Computed values

- ClO⁻ oxidation of the silicon–hydrogen bond of SiH3-H in aqueous medium, stepwise oxidation mechanism, 3 additional explicit waters, etchant concentration 1 mol/L: PBE0-D3(BJ)/SMD//B3LYP-D4 (remark: this method missed its lab check) reactant-complex free energy at 25 °C, referenced to the free reactants 35.6 kJ/mol, Gibbs energy of the addition intermediate at 25 °C measured from the isolated reactants 50.5 kJ/mol, relative free energy of the second TS (reference: separated reactants), H–O bond forming as the Si–H and O–Cl bonds break, 25 °C 75.2 kJ/mol, G_rel of the product complex (25 °C, reference: infinitely separated reactants) -372.9 kJ/mol
- aqueous cleavage of the Si-Si bond of Si(OH)3-SiH2BH3⁻ (a cluster model of boron-doped silicon) by water, in neat water with 3 additional explicit waters, associative route: ωB97M-V/C-PCM//B3LYP-D4 (remark: this method missed its lab check) reactant-complex free energy at 25 °C, referenced to the free reactants 8.6 kJ/mol, first transition-state Gibbs energy referenced to infinitely separated reactants (silicon–oxygen bond formation and 2 hydrogen transfers, 25 °C) 119.6 kJ/mol, Gibbs energy of the addition intermediate at 25 °C measured from the isolated reactants 114.3 kJ/mol, free-energy change at 25 °C on going from the separated reactants to the second transition state (in which Si–Si breaks and H is transferred) 165.8 kJ/mol, G_rel of the product complex (25 °C, reference: infinitely separated reactants) -105.5 kJ/mol
- reaction of SiH3-SiH3 with H2O in water breaking the Si-Si bond (Si cluster model), in neat water with 4 additional explicit waters, associative route: ωB97M-V/SMD//B3LYP-D4 (remark: this method missed its lab check) reactant-complex free energy at 25 °C, referenced to the free reactants 23.3 kJ/mol, free energy of intermediate 1 (adduct) at 25 °C with respect to the separated reactants 118.4 kJ/mol, Gibbs free energy ΔG at 25 °C of the second transition state, in which the Si–Si bond breaks, referenced to infinitely separated reactants 127.1 kJ/mol, relative free energy of the bond-cleaved second intermediate bearing a new group on its center (25 °C, sum of isolated reactants set to zero) 110.0 kJ/mol, free energy of the third transition state (2 hydrogen transfers) relative to the isolated reactants at 25 °C 110.7 kJ/mol, G_rel of the product complex (25 °C, reference: infinitely separated reactants) -54.2 kJ/mol
- aqueous cleavage of the Sn-O bond of Sn(CH3)(OH)2-OSn(OH)2CH3 (a cluster model of a tin-oxo resist) by acetic acid, 3 additional explicit waters, etchant concentration 1 mol/L, via initial coordination of the entering group to the metal: ωB97M-V/SMD//B3LYP-D4 (remark: this method missed its lab check; includes the metal's uptake of water; the metal may hold too few waters; forms with a further bridge, which can be much lower, were left out) reactant-complex free energy at 25 °C, referenced to the free reactants -27.3 kJ/mol, ΔG of the intermediate vs. separated reactants (bond intact, new ligand other than H2O on the metal, 25 °C) -41.4 kJ/mol
- the aqueous cleavage of the Si-O bond of Si((CH2)3NH2)(OH)2-OSiH3 (a cluster model of a low-k film or a silane's monolayer) by water (helped by H3PO4), 3 further explicit waters, etchant at 1 mol/L, associative path: LC-ωPBE-D3(BJ)/SMD//B3LYP-D4 (remark: this method missed its lab check) reactant-complex free energy at 25 °C, referenced to the free reactants -27.8 kJ/mol, Gibbs energy of the addition intermediate at 25 °C measured from the isolated reactants 33.7 kJ/mol, free energy of the second transition state (Si–O bond breaking and hydrogen transfer) with respect to the isolated reactants at 25 °C 36.7 kJ/mol, G_rel of the product complex (25 °C, reference: infinitely separated reactants) -19.3 kJ/mol
- the aqueous cleavage of the Si-H bond of Si-H on the dimer of a nine-atom cage cut from Si(100) and capped with H (a cluster model of silicon) by water (helped by NH3), 3 further explicit waters, etchant at 1 mol/L, associative path: r²SCAN-D4/SMD//B3LYP-D4 (remark: this method missed its lab check) reactant-complex free energy at 25 °C, referenced to the free reactants 29.8 kJ/mol, Gibbs energy of activation for TS1 measured from the separated reactants (Si-O formation and H transfer, 25 °C) 70.6 kJ/mol, Gibbs energy of the addition intermediate at 25 °C measured from the isolated reactants 60.5 kJ/mol, TS2 free energy referenced to the infinitely separated reactants (Si–H bond rupture and 2-fold H transfer, 25 °C) 90.0 kJ/mol, G_rel of the product complex (25 °C, reference: infinitely separated reactants) -34.9 kJ/mol
- Ge–O bond cleavage in Ge(OH)3-OH via acid hydrolysis with H3O⁺ in water, 3 extra explicit H2O, [etchant] = 1 M, associative pathway: ωB97M-V/SMD//B3LYP-D4 (remark: this method missed its lab check; probably too high, as the hydronium must stay beside the bond) reactant-complex free energy at 25 °C, referenced to the free reactants 30.3 kJ/mol, Gibbs energy of activation for TS1 measured from the separated reactants (Ge-O formation and H transfer, 25 °C) 45.8 kJ/mol, Gibbs energy of the addition intermediate at 25 °C measured from the isolated reactants 41.2 kJ/mol, free energy of the second transition state (Ge–O bond breaking and hydrogen transfer) with respect to the isolated reactants at 25 °C 45.9 kJ/mol, G_rel of the product complex (25 °C, reference: infinitely separated reactants) 28.2 kJ/mol
- aqueous cleavage of the Si-O bond of Si(OH)3-OGe(OH)3 (a cluster model of SiGe's oxide) by HF with H3PO4, 1 M pre-complexed etchant, +3 explicit H2O, associative route: LC-ωPBE-D3(BJ)/SMD//B3LYP-D4 (remark: this method missed its lab check) reactant-complex free energy at 25 °C, referenced to the free reactants 17.1 kJ/mol, Gibbs energy of activation for TS1 measured from the separated reactants (Si-F formation and H transfer, 25 °C) 59.4 kJ/mol, free energy of intermediate 1 (adduct) at 25 °C with respect to the separated reactants 30.6 kJ/mol, ΔG of TS2 vs. separated reactants (H transfer, 25 °C) 30.8 kJ/mol, relative free energy at 25 °C of the adduct formed as the second intermediate, with the sum of the isolated reactants set to zero 20.8 kJ/mol, ΔG(separated reactants → Si-O cleavage TS3) at 25 °C 29.1 kJ/mol
- Si-O bond cleavage in SiF-O by aqueous HF, at a vertex of the Si6O9 prism on the lateral edge between its two triangles, other vertices bearing H (SiO2 cluster model), 3 extra explicit H2O, [etchant] = 1 M, associative pathway: r²SCAN-D4/SMD//B3LYP-D4 (remark: this method missed its lab check) reactant-complex free energy at 25 °C, referenced to the free reactants 24.0 kJ/mol, Gibbs energy of activation for TS1 measured from the separated reactants (Si-F formation and H transfer, 25 °C) 42.7 kJ/mol, free energy of intermediate 1 (adduct) at 25 °C with respect to the separated reactants 24.2 kJ/mol, G_rel(TS2) at 25 °C (Si–O bond making, isolated reactants = 0) 46.2 kJ/mol, relative free energy at 25 °C of the adduct formed as the second intermediate, with the sum of the isolated reactants set to zero 43.3 kJ/mol, G(INT3, adduct) − G(separated reactants) at 25 °C 37.6 kJ/mol
- acid-mediated hydrolysis of the silicon–bromine bond by aqueous H3O⁺ on a halogen-etched silicon surface modeled as a Si(SiH3)3–Br cluster, 4 extra explicit H2O, [etchant] = 1 M, associative pathway: ωB97M-V/C-PCM//B3LYP-D4 (remark: this method missed its lab check; probably too high, as the hydronium must stay beside the bond) reactant-complex free energy at 25 °C, referenced to the free reactants 39.7 kJ/mol, Gibbs energy of the addition intermediate at 25 °C measured from the isolated reactants 48.3 kJ/mol, G_rel of the product complex (25 °C, reference: infinitely separated reactants) 64.0 kJ/mol
- aqueous-phase Si-C oxidation of Si(OH)2F-CH2SiH3 (cluster model of either SiC or SiCO) by H2O2 with F⁻ ion, stepwise oxidation mechanism, with 3 additional explicit waters, etchant as a preformed complex at 1 M: ωB97M-V/C-PCM//B3LYP-D4 (remark: this method missed its lab check) reactant-complex free energy at 25 °C, referenced to the free reactants 4.3 kJ/mol, Gibbs energy of activation for TS1 measured from the separated reactants (Si-O formation and H transfer, 25 °C) 41.4 kJ/mol, Gibbs energy of the addition intermediate at 25 °C measured from the isolated reactants 34.1 kJ/mol, G_rel of the product complex (25 °C, reference: infinitely separated reactants) -302.6 kJ/mol